Calculated properties

ordered Si0.5Ge0.5O2 (P63mc) by PBE (remark: doubtful: the cell and its end members may not have kept one structure) → mixing energy relative to SiO2 and GeO2 in the P63/mmc structure 5.622 meV per atom
ordered Si0.75Ge0.25O2 (P3m1) by SevenNet-l3i5 (machine-learned potential) (remark: doubtful: the cell and its end members may not have kept one structure) → mixing energy relative to SiO2 and GeO2 in the P63/mmc structure 8.494 meV per atom